Computed values

Calculations on the gas-phase ion-pair formation e⁻ + ZrClI → ZrI⁺ + Cl⁻ + e⁻ with r2SCAN-D4//ωB97X-D3(BJ) (remark: not checked against measurements) yield a 0 K thermochemical threshold energy of 8.23 eV. Calculations on the reaction RhCp(CO)2(g) + 5 O2(g) → Rh(s) + 5 CO2(g) + 2 CO(g) + 5/2 H2(g) with r2SCAN+rVV10//rev-vdW-DF2 (remark: this method missed its lab check, putting depositions too far uphill) yield an electronic contribution to the reaction energy of -18.52 eV, a ΔG_rxn (200 °C, each gas at 1 bar) of -20.84 eV, a ΔG_rxn (300 °C, each gas at 1 bar) of -21.24 eV and a ΔG_rxn (400 °C, each gas at 1 bar) of -21.65 eV. Calculations on gaseous Ir(MeCp)(chd) (chd: 1,3-cyclohexadiene) with PBE0-D3(BJ) yield a shortest Ir-C bond length (center to ligand) of 2.104 Å, a maximum centre–ligand Ir–C bond distance of 2.252 Å, a q(Ir) of the central atom, IAO of 0.76 e and a Bader charge of the central Ir atom of 0.54 e. Calculations on the (112) CTB in tantalum metal [No. 229] (with in-plane displacement from the ideal configuration, biaxial strain ε∥ = +2%) with r2SCAN (remark: rough) yield an excess volume per unit fault area, ΔV/A of 0.04 Å. With a mean-field microkinetic model on optB88-vdW//rev-vdW-DF2 (worse than guessing on published processes), we obtain for thermal ALD of ruthenium on Ru(0001) with RuH2(PF3)4 as the precursor and 1,3-cyclohexadiene as the co-reactant (doses: 10 Pa for 2 s then 100 Pa for 10 s, with 5 s purges, chd: 1,3-cyclohexadiene) (remark: this model missed its lab check; no growth of Ru, with solid C favoured; that may be false, as this functional puts deposition too far uphill; not yet steady) a net Ru GPC at 200 °C of 0.14 atoms/nm². Calculations on wurtzite-type ZnO with lithium substituted on 4.17% and yttrium on 4.17% of the cation sites (zero external stress, random alloy modelled by one Zn44Li2Y2O48 SQS) with PBEsol (remark: not checked against measurements) yield a basal-plane static dielectric constant at fixed strain of 9.74 and a low-frequency dielectric constant for E ∥ c, clamped cell of 11.12. With scalar-relativistic MP2, we obtain for the helium–scandium neutral-atom pair in isolation (head-on approach along the lowest potential curve found, at the stated c.m. energy) (remark: not checked against measurements) a turning-point distance for a collision energy of 1000 eV of 0.2064 Å and a turning-point distance for a collision energy of 3000 eV of 0.1055 Å. Calculations on a zero-bias junction of w-Zn0.67Mg0.33O(0001) with N-terminated TaN(111) on both sides (film thickness 8 cation planes, less abundant cation ordered in zigzag chains, rock-salt-structured TaN strained in-plane to match the film, atomically sharp interfaces, single-domain state) with PBEsol on r2SCAN+rVV10 geometries (remark: the same calculation in r2SCAN+rVV10 missed its lab check; an electrode reconstructed; sensitive to the k-mesh; carriers spilled into the film in r2SCAN+rVV10, so barriers and fields reflect a pinned band edge, not the interface; includes any change in the interface's bonding) yield a Φn(P away from electrode) − Φn(P toward electrode) of -0.47 eV. With RPBE on r2SCAN geometries, we obtain for an Pd atom occupying an Ta site in amorphous TaN (site average) (remark: not checked against measurements; a learned potential made the glass; some hops differ from the host atom's; only 2 sites gave a value; sites were chosen for an easy hop of the host's atom) a defect-pair binding energy with a neighbouring V_Ta (positive: attractive, negative: repulsive) of 0.36 eV. Calculations on an O atom (bonded to 1 In and 2 Ga at 1.81 to 2.20 Å) in amorphous indium gallium zinc oxide with an atomic ratio of In:Ga:Zn = 1:2:1 (quenched, defect-free, sample ID 4) with r2SCAN with semicore states (remark: such values missed their lab check; a learned potential made the glass) yield a ¹⁷O QCC (C_Q) of -3.82 MHz. With r2SCAN+rVV10, we obtain for the etch step *Mo + *Br → MoBr(g) (the Mo is an adatom, and takes Br from the terrace) on (110) surface of molybdenum carrying 0.9 Br per nm² on the terrace (surface unit cell of 1.12 nm²) (remark: not checked against measurements; the open-shell product is less sure) a ΔEr for forming the separated products of 5.66 eV and a desorption energy of the volatile product of 5.23 eV. Calculations on the gas-phase dissociative ionization e⁻ + BiF3 → BiF2⁺ + F + 2 e⁻ with r2SCAN-D4//ωB97X-D3(BJ) (remark: not checked against measurements) yield a 0 K thermochemical threshold energy of 13.19 eV.